Calculated properties

columbite-type NiV2O6 (Pbcn), neutral Ni vacancy by r²SCAN+U => change in total cell magnetization due to one vacancy -4 μ_B
V<sub>16</sub>RbS<sub>4</sub> (Cmmm) by DFT-r2SCAN => mass density 5.19 g/cm^3, formation energy with respect to competing phases 53 meV per atom, atomization energy per atom 4.63 eV atom⁻¹, total DOS at the Fermi energy 0.84 per eV per atom
Al<sub>3</sub>CaBO<sub>7</sub> (P-1) by DFT-HSE06 => atomic volume 11.4 Å^3/atom
Cs2In2Al (Immm) by r²SCAN+rVV10 => calculated band gap 0.07 eV
MoZn4In7Sn4Sb15Br (P1), (011) surface by r²SCAN+rVV10 => surface energy 0.59 J m-2
ScZr3C2 (P-3m1) by DFT-r2SCAN => E<sub>f</sub> -0.70 eV atom⁻¹
Ta<sub>7</sub>BiSr<sub>12</sub>O<sub>32</sub> (P1) by Slack's formula on r²SCAN's elastic constants => phonon thermal conductivity at T = 300 K (Slack model) 1.1 W m-1 K-1
Ag<sub>2</sub>CaGeSe<sub>4</sub> (I-42m) by DFT-r2SCAN => rigidity modulus 8 GPa, Young modulus 23 GPa
TiPt3 (P63/mmc) by DFT-r2SCAN => rigidity modulus 97 GPa, Young modulus 257 GPa
Dy2Pt2O7 (P21) by DFT-r2SCAN => K<sub>0</sub> 180 GPa
AlZnSbTe (P222<sub>1</sub>) by DFT-r2SCAN => mass density 4.87 g/cm^3, atomization energy per atom 2.84 eV atom⁻¹
SnTi<sub>2</sub>N(10-10) (P6<sub>3</sub>/mmc) by DFT-r2SCAN => work function 3.61 eV
ZrZnK<sub>2</sub>Se<sub>4</sub> (Cm) by DFT-r2SCAN => r2SCAN electronic dielectric constant 6.26
SiS<sub>2</sub> (C2/c) by r²SCAN+rVV10 => hole effective mass in the lightest direction 1.44 m0, maximum eigenvalue of the hole effective-mass tensor 2.69 m0, splitting between the spin-up and spin-down valence band maxima 0.00 eV, energy separation to the next band at the valence band maximum 0.35 eV
TcP2O6 (C2/c) by DFT-r2SCAN => mass density 3.65 g/cm^3, formation energy with respect to competing phases 103 meV per atom, atomization energy per atom 5.30 eV atom⁻¹
AlBe<sub>6</sub>Fe<sub>7</sub> (P4/mmm), spin polarisation off by DFT-r2SCAN => atomic volume 9.1 Å^3/atom